First-principles data

W2Mo2SeTe7 [P3m1, No. 156] was studied in r²SCAN+rVV10, where its CBM effective mass equals 0.73 m0.
Within MGGAC, GaBNP [C2/m] is found to have a CBM effective mass of 0.45 m0.
MnWP2 [P6_3/mmc, No. 194] was studied in AM05, where its computed band gap equals 0.0 eV.
Ba3BiAs4 [Immm] was studied in rVV10, where its volume equals 34 Å³ per atom.
Au2N4TeSe [P-1, No. 2] (P-1 ordering, 100% unlike pairs) was studied in rev-vdW-DF2, where its volume equals 26 Å³ per atom.
stannite-type Cu2CdGeTe4 (ε_[001] = +2%, uniaxial) was studied in mBJ, where its computed band gap equals 0.3 eV.
Within r2SCAN, Hf3NbSe8 [P-6m2] (remark: doubtful: it includes the strain energy of another functional's geometry) is found to have a formation energy from the elements of -1.3 eV/atom.
Sc2Rh4ZnGe [R-3m, No. 166] was studied in PBEsol, where its min. optical phonon freq. at Γ (imag. as negative) equals 114.6 cm⁻¹.